Computed values

According to r²SCAN+rVV10, rock salt GaN with Li on 16.7% of the cation sites and Ta on 16.7% of the cation sites (stress-free, one quasi-random Ga32Li8Ta8N48 cell) has a volume per cation site of 19.39 Å³.

At the r²SCAN+rVV10 level, Hf₀.₅Zr₀.₅O₂, polar orthorhombic phase (Pca21) (-1% biaxially strained (011) film, disorder represented by a single Hf₁₆Zr₁₆O₆₄ SQS, concerted polarization flip along the tetragonal pathway) shows a volume per cation site (at the transition state) of 33.29 Å³ and a calculated band gap (at the transition state) of 4.88 eV.

At the r²SCAN+rVV10 level, non-polar orthorhombic (Pbcn) HfO2 with In on 6.25% of the cation sites and compensating vacancies on 1.56% of the O sites (clamped to the polar phase's (001) plane at 0% biaxial strain, in its own lowest orientation, one quasi-random Hf30In2O63 cell) shows a volume per cation site of 36.71 Å³ and a mean in-plane stress (positive if tensile) of 4.3 GPa.

According to r²SCAN+rVV10, Pca2₁ ZrO₂ with 12.5% Ti on the cation sites ((001) thin film, in-plane biaxial strain -2%, one Zr₂₈Ti₄O₆₄ quasirandom supercell, homogeneous ferroelectric switching along the Pbcm path in which O²⁻ penetrates the cation planes) has a volume per cation site (at the transition state) of 32.14 Å³ and a calculated band gap (at the transition state) of 3.44 eV.

According to r²SCAN+rVV10, rock salt GaN with Cr on 8.33% of the cation sites (stress-free, one quasi-random Ga44Cr4N48 cell) (remark: an electronic state is unsure) has a volume per cation site of 18.61 Å³ and a net spin moment of the cell (from a start with parallel spins) of 12 μB.

According to r²SCAN+rVV10, polar orthorhombic (Pca21) HfO2 with Y on 6.25% of the cation sites and Nb on 6.25% of the cation sites (clamped to the polar phase's (001) plane at 0% biaxial strain, in its own lowest orientation, one quasi-random Hf28Y2Nb2O64 cell) has a volume per cation site of 33.32 Å³ and a mean in-plane stress (positive if tensile) of 0.0 GPa.

At the r²SCAN+rVV10 level, Ca-doped tetragonal (P42/nmc) ZrO₂ with Ca on 6.25% of cation sites and compensating vacancies on 3.12% of O sites (+2% biaxial strain relative to the polar phase's (001) plane, lowest-energy orientation for this phase, one Zr₃₀Ca₂O₆₂ SQS cell) (remark: the tetragonal cell is distorted, and is tetragonal only on average) shows a volume per cation site of 35.07 Å³ and a mean in-plane stress (positive if tensile) of 9.3 GPa.

According to r²SCAN+rVV10, (Mg, Ti)-codoped w-GaN with Mg on 16.7% and Ti on 16.7% of cation sites ((0001) growth plane, +2% biaxial strain, disorder represented by a single quasi-random Ga₃₂Mg₈Ti₈N₄₈ supercell) has a volume per cation site of 23.93 Å³, a c/a ratio of 1.547, a mean internal parameter u of 0.3876 and a mean in-plane stress (positive if tensile) of 6.5 GPa.

At the r²SCAN+rVV10 level, (Be, Zr)-codoped w-GaN with Be on 8.33% and Zr on 8.33% of cation sites (zero stress, one Ga₄₀Be₄Zr₄N₄₈ SQS supercell, best unconstrained minimum-energy path found for switching 48 f.u.) shows a volume per cation site (at the transition state) of 23.17 Å³, a c/a ratio (at the transition state) of 1.621 and a calculated band gap (at the transition state) of 2.21 eV.

At the r²SCAN+rVV10 level, tetragonal (P42/nmc) ZrO2 with Sn on 6.25% of the cation sites (clamped to the polar phase's (001) plane at 0% biaxial strain, in its own lowest orientation, one quasi-random Zr30Sn2O64 cell) shows a volume per cation site of 33.90 Å³ and a mean in-plane stress (positive if tensile) of 0.5 GPa.

At the r²SCAN+rVV10 level, vacancy-compensated Er-doped Pca2₁ ZrO₂, Er on 6.25% of cation sites and vacancies on 1.56% of O sites ((001) thin film, in-plane biaxial strain +2%, one Zr₃₀Er₂O₆₃ quasirandom supercell, homogeneous ferroelectric switching along the Pbcm path in which O²⁻ penetrates the cation planes) (remark: 4f levels left out) shows a volume per cation site (at the transition state) of 34.04 Å³ and a calculated band gap (at the transition state) of 3.31 eV.

At the r²SCAN+rVV10 level, holmium-doped Hf₀.₅Zr₀.₅O₂, antipolar orthorhombic phase (Pbca), 18.8% of cation sites doped, 4.69% of oxygen sites vacant as compensation (fully relaxed, single Hf₁₃Zr₁₃Ho₆O₆₁ SQS) (remark: the antipolar phase is strongly distorted; a more distorted form of the stress-free antipolar phase is lower) shows a volume per cation site of 34.21 Å³.

At the r²SCAN+rVV10 level, polar orthorhombic (Pca21) HfO2 with La on 6.25% of the cation sites and compensating vacancies on 1.56% of the O sites (clamped to the polar phase's (111) plane at -2% biaxial strain, in its own lowest orientation, one quasi-random Hf30La2O63 cell) shows a volume per cation site of 33.17 Å³ and a mean in-plane stress (positive if tensile) of -7.5 GPa.

According to r²SCAN+rVV10, polar orthorhombic (Pca21) ZrO2 with Ba on 6.25% of the cation sites and W on 6.25% of the cation sites (stress-free, one quasi-random Zr28Ba2W2O64 cell, lowest unconstrained path found for polarization reversal in 32 formula units) has a volume per cation site (at the transition state) of 35.18 Å³ and a calculated band gap (at the transition state) of 3.09 eV.

According to r²SCAN+rVV10, vacancy-compensated La-doped Pca2₁ HfO₂, La on 12.5% of cation sites and vacancies on 3.12% of O sites ((001) epitaxial film, +2% biaxial strain, alloy modeled by one Hf₂₈La₄O₆₂ SQS, polarization reversal of 32 formula units along the lowest path found without constraints) (remark: the polar phase is strongly distorted) has a volume per cation site (at the transition state) of 35.62 Å³ and a calculated band gap (at the transition state) of 4.14 eV.

At the r²SCAN+rVV10 level, zinc blende ZnO with Si on 2.08% of the cation sites and compensating vacancies on 2.08% of the cation sites (stress-free, one quasi-random Zn46SiO48 cell) shows a volume per cation site of 23.27 Å³.